CrIn2Te4 (P-3m1) was studied in r2SCAN+rVV10 (remark: the magnetic order is undecided), where its net magnetic moment equals 0.6 μB per atom.

Ag2S3Ti (P3) was studied in r2SCAN+rVV10, where its net magnetic moment equals 0.0 μB per atom.

Within r2SCAN meta-GGA, C16Ca6O48OsSrZn8 (R-3) is found to have a net magnetic moment of 0.0 μB per atom.

Within r2SCAN+rVV10, Cs6In37Li6Sc47Te96 (P-3m1) is found to have a net magnetic moment of 0.0 μB per atom.

Ca2O3Ti (P63/mmc) was studied in r2SCAN meta-GGA, where its net magnetic moment equals 0.0 μB per atom.

Within r2SCAN meta-GGA, Li10Lu10O19 (Imm2) is found to have a net magnetic moment of 0.0 μB per atom.

Ba2Ge5N8 (Pmn21) was studied in r2SCAN+rVV10, where its net magnetic moment equals 0.0 μB per atom.

C15Hf8Sc4Ta4 (R-3m) was studied in r2SCAN meta-GGA, where its net magnetic moment equals 0.0 μB per atom.

Within r2SCAN meta-GGA, C3O6ScTi6 (P-31m) is found to have a net magnetic moment of 0.0 μB per atom.

Within r2SCAN+rVV10, AuNdTe (P4/nmm) (remark: 4f moments left out) is found to have a net magnetic moment of 0.0 μB per atom.

Within B3LYP, Bi7AlGeSi7O28 (P1) is found to have a net magnetic moment of 0.0 μB per atom.

Within r2SCAN meta-GGA, Fe4In2Ti5 (Cmmm) (remark: the magnetic order is undecided) is found to have a net magnetic moment of 0.1 μB per atom.

NbO5V (Pnma) was studied in r2SCAN+rVV10, where its net magnetic moment equals 0.0 μB per atom.

MgPdCd2 (P4/mmm) was studied in DFT (PBEsol), where its net magnetic moment equals 0.0 μB per atom.

AgIn7Ga8Al16O48 (P2) was studied in HSE06 hybrid DFT, where its net magnetic moment equals 0.0 μB per atom.

Within HSEsol, BaO6PbTi2 (I4mm) is found to have a net magnetic moment of 0.0 μB per atom.

NOTi2 (I41/amd) was studied in r2SCAN meta-GGA, where its net magnetic moment equals 0.0 μB per atom.

CuInS2SeZr (Cmcm) was studied in r2SCAN meta-GGA, where its net magnetic moment equals 0.0 μB per atom.

6H-perovskite Ba3Ir2O9Ti was studied in r2SCAN meta-GGA, where its net magnetic moment equals 0.1 μB per atom.

Within r2SCANh, Ag7MnHfV7F48 (C2/m) (remark: the magnetic order is undecided) is found to have a net magnetic moment of 0.1 μB per atom.

Within HSEsol, CaO (P63/mmc) is found to have a net magnetic moment of 0.0 μB per atom.

Hf3ZrO6 (Cmm2) was studied in DFT-LDA, where its net magnetic moment equals 0.0 μB per atom.

PtSrZn (P63/mmc) was studied in r2SCAN meta-GGA, where its net magnetic moment equals 0.0 μB per atom.

KScTeSe (R3m) was studied in r2SCAN+rVV10, where its net magnetic moment equals 0.0 μB per atom.